Calculated properties

splitting of surface-bound HCHO into surface-bound HCO and one hydrogen adatom on iridium (111) precovered with methylcyclopentadienyl at an areal density of 1.9 nm⁻², in-plane cell area 1.61 nm² by RPBE//rev-vdW-DF2 (remark: the saddle is mainly another motion than the bond's breaking; the clean surface's cell may differ in width; the clean surface's value is doubtful) -> ΔEa,app (covered − clean), with gas-phase reference states 0.16 eV
bare Ru(0001), surface Ru atom (bonded to H and 9 Ru; level with the adsorbate-free surface's top heavy atom; one of 2 alike) beside reacted BuSH (split into C4H9S (on Ru) and H (on Ru)), coverage 0.99 per nm² by r²SCAN on r²SCAN+rVV10 geometries (remark: other products may be lower) -> Bader atomic charge q(Ru) in the electronic ground state 0.01 e, final-state Bader charge of Ru, including the core-hole charge -0.27 e
a single Ru adatom at a close-packed step of W(110) by transition-state theory on PBEsol with r²SCAN+rVV10's prefactor (remark: the same calculation in r2SCAN+rVV10 missed its lab check on barriers) -> single-path hop rate of a step-attached adatom along the step foot at 25 °C 3.5 s⁻¹, single-path hop rate of a step-attached adatom along the step foot at 100 °C 880 s⁻¹, single-path hop rate of a step-attached adatom along the step foot at 250 °C 480000 s⁻¹, single-path hop rate of a step-attached adatom along the step foot at 400 °C 1.6e+07 s⁻¹
amorphous In-Zn-O with In:Zn = 1:1, O atom (bonded to 3 In and 1 Zn; 3.13 Å from the defect) at an O vacancy holding two H (charge 0; as two H on metals; the missing O was bonded to 4 In; nearest metals In at 2.1 Å, In at 2.2 Å, In at 2.2 Å, In at 2.3 Å and Zn at 3.5 Å) by DFT (r2SCAN) (remark: not checked against measurements; a learned potential made the glass; with the core hole its sign may differ) -> initial-state O 1s core-level shift (CLS) from the mean O binding energy in the defect-free film -0.21 eV, initial-state O 1s core-level shift (CLS) from the same atom's binding energy in the pristine structure 0.00 eV
gaseous Ru(CO)2, name: dicarbonylruthenium by ωB97X-D3(BJ) -> Hirshfeld charge on Ru 0.25 e, Hirshfeld charge q(CO) of each carbonyl ligand -0.13 e
neutral Li atom interacting with a neutral Zr atom in vacuum, zero of energy at infinitely separated atoms, lowest electronic state obtained by scalar-relativistic MP2 (remark: not checked against measurements) -> V(r = 1.4 Å) 6.145 eV, V(r = 1.5 Å) 4.118 eV, V(r = 1.6 Å) 2.959 eV, V(r = 1.8 Å) 1.629 eV, V(r = 2 Å) 0.720 eV, V(r = 2.2 Å) 0.114 eV
α-cristobalite SiO2(101) with 4.9 OCH3 per nm², recoil ejection of O(CH3) from the surface, outward momentum normal to the surface imparted to the entire O(CH3) moiety, attached via 1 O–Si bond with its O lying 1.83 Å beneath the topmost atom, 1.63 nm² simulation cell, 0 K by DFT (r2SCAN) -> pre-kick O-Si surface-attachment bond length 1.61 Å, O-C bond length within the group (before the kick) 1.43 Å, mean C-H bond length within the group (before the kick) 1.09 Å, pre-recoil total Bader charge of the fragment -0.79 e, QTAIM charge of the kicked O atom prior to the kick -1.39 e, pre-recoil average Bader net charge of the silicon atoms bonded to it 3.23 e
one Y atom on free-standing monolayer 1H-MoS2 with two neighbouring empty S columns, where it lands, in a periodic sheet of 77 atoms by HSE06+rVV10 on r²SCAN+rVV10 geometries -> HOMO level, with the atom-side vacuum level as zero -5.26 eV, LUMO energy referenced to vacuum at the atom-bearing face -4.52 eV
ZnO (zinc oxide), Cr-on-Zn substitution (CrZn), charge +2, spin 1, about C3v symmetry, nucleus: O with 1 Cr at 1.78 Å and 3 Zn at 2.11 to 2.13 Å, 1.78 Å from the atom with the most spin, mean of 3 alike by hybrid DFT (HSE06) -> smallest-magnitude principal value of the ¹⁷O hyperfine tensor -2.37 MHz, ¹⁷O A-tensor eigenvalue of intermediate magnitude -4.11 MHz, largest-magnitude principal value of the ¹⁷O hyperfine tensor 9.90 MHz, core spin-polarisation contribution to A_iso(¹⁷O) 0.37 MHz
gas-phase ligand exchange WH2Cp2 + Zn(C2H5)2 → WH(C2H5)Cp2 + ZnH(C2H5) by ωB97M-V//ωB97X-D3(BJ) (remark: not checked against measurements) -> ΔH_rxn at 298 K 40.7 kJ/mol, reaction Gibbs energy ΔrG at 100 °C and 1 bar 47.9 kJ/mol, reaction Gibbs energy ΔrG at 200 °C and 1 bar 49.1 kJ/mol, reaction Gibbs energy ΔrG at 300 °C and 1 bar 50.0 kJ/mol, reaction Gibbs energy ΔrG at 400 °C and 1 bar 50.9 kJ/mol
amorphous In-Ga-Zn oxide (In:Ga:Zn = 1:1:4), H atom (neighbours Ga at 1.77 Å (which has 3 O), Ga at 1.91 Å (3 O), Zn at 1.98 Å (4 O); nearest O at 2.75 and 2.80 Å) at an O vacancy holding two H (charge +2; as one H on metal and a hydroxyl; the missing O was bonded to 2 Ga and 1 Zn; nearest metals Ga at 1.8 Å, Zn at 1.9 Å, Ga at 2.0 Å, Ga at 3.2 Å and Ga at 3.4 Å) by DFT (r2SCAN) (remark: such values missed their lab check, which had only other elements; a learned potential made the glass; the sign means little, as η is near 1) -> ²H quadrupolar coupling constant (C_Q) -0.040 MHz, asymmetry ηQ of the quadrupole coupling tensor 0.90
CH3C_ads → CH3_ads + C_ads on RhSi(011) (MnP prototype, Si surface termination, Miller indices for b < a < c) by harmonic transition-state theory on rev-vdW-DF2 (remark: this method missed its lab check on barriers) -> log10(k1/s⁻¹), forward step, T = 200 °C -5.5, log10(k1/s⁻¹), forward step, T = 300 °C -2.2, log10(k1/s⁻¹), forward step, T = 400 °C 0.1, 300 °C reverse rate constant per site at unit coverages, log10(k/s⁻¹) -1.7